Computed values

r2SCAN+U gives the (11-20) surface of BaNi2F6 [P-31m] a surface energy of 0.65 J/m².

DFT (r2SCAN) predicts that the (111) face of MnCo2Ga4 [No. 123] has a surface energy of 1.50 J/m².

DFT (r2SCAN) predicts that the (113) face of Fe13Si2 [No. 2] has a surface energy of 2.36 J/m².

r2SCAN+rVV10 predicts that the (31-1) face of Ba2Cu2ThS5 [No. 12] has a surface energy of 0.62 J/m².

r2SCAN+rVV10 gives the (010) face of ScInSe3 [No. 36] a surface energy of 0.14 J/m².

r2SCAN+rVV10 predicts that the (150) face of YCu2Sb2 [No. 63] (remark: perhaps lowered by a distortion) has a surface energy of 1.00 J/m².

DFT (r2SCAN) gives the (120) surface of Ca2PtO4 [Pbam] a surface energy of 1.64 J/m².

DFT (r2SCAN) predicts that the (110) surface of MgV2Mo2S8 [Imm2] has a surface energy of 0.43 J/m².

DFT (r2SCAN) predicts that the (101) face of ordered Mg0.4Zn0.6Se [No. 5] has a surface energy of 0.47 J/m².

r2SCAN+rVV10 gives the (310) surface of HfZn [Pm-3m] a surface energy of 2.39 J/m².

DFT (r2SCAN) predicts that the (01-12) face of Ag3BiMg2O6 [No. 167] has a surface energy of 1.12 J/m².

r2SCAN+rVV10 predicts that the (001) surface of Sr2Ga [C2/m] has a surface energy of 0.39 J/m².

DFT (r2SCAN) predicts that the (112) face of DyRh2Si2 [No. 129] has a surface energy of 1.56 J/m².

DFT (r2SCAN) gives the (101) face of MgZnSiTe4 [No. 82] (remark: may be polar) a surface energy of 0.44 J/m².

DFT (r2SCAN) predicts that the (201) face of SrCaTl [No. 62] has a surface energy of 0.57 J/m².

r2SCAN+rVV10 gives the (31-42) surface of ternary skutterudite Ge3Ir2S3 [R-3] a surface energy of 1.53 J/m².

r2SCAN+rVV10 gives the (111) face of orthorhombic tungsten(VI) fluoride a surface energy of 0.13 J/m².

DFT (r2SCAN) predicts that the (100) face of barium hexatitanate (BaTi6O13) [No. 2] has a surface energy of 0.75 J/m².

DFT (r2SCAN) predicts that the (10-1) face of LuMoO4 [No. 2] has a surface energy of 0.85 J/m².

r2SCAN+U gives the (001) surface of SrCaMn(PO4)2 [P-1] a surface energy of 0.63 J/m².

DFT (r2SCAN) gives the (101) face of Ba5Bi3O [No. 140] a surface energy of 0.47 J/m².

DFT (r2SCAN) predicts that the (114) surface of Hf4CuSi4 [C2/m] has a surface energy of 1.79 J/m².

Experiment gives Pt (Fm-3m) a mean surface energy of 2.28 J/m² (polycrystal). DFT (r2SCAN) predicts that the (211) face of fcc platinum has a surface energy of 1.87 J/m².

r2SCAN+rVV10 predicts that the (110) face of cadmium selenite (CdSeO3) [No. 62] has a surface energy of 0.65 J/m².

DFT (r2SCAN) predicts that the (110) face of NaFe4As12 [No. 204] has a surface energy of 1.03 J/m².

DFT (r2SCAN) gives the (100) face of ScAsS [No. 62] a surface energy of 0.60 J/m².

DFT (r2SCAN) gives the (10-12) face of BaPb3O4 [No. 190] a surface energy of 0.54 J/m².

DFT (r2SCAN) predicts that the (111) face of zinc-blende Sn0.5Ge0.5 has a surface energy of 1.02 J/m².

Experimentally, ZnSe (F-43m) has a surface energy of 0.6 J/m² ((110) face, fracture energy, fracture experiments). r2SCAN+rVV10 predicts that the (100) surface of zinc-blende ZnSe [F-43m] has a surface energy of 0.73 J/m².

DFT (r2SCAN) gives the (010) face of CaLaCoNbO6 [No. 7] a surface energy of 1.10 J/m².

DFT (r2SCAN) gives the (150) surface of Fe5Co [Cmmm] a surface energy of 2.66 J/m².

r2SCAN+rVV10 predicts that the (213) face of In4PbBi3 [No. 140] has a surface energy of 0.49 J/m².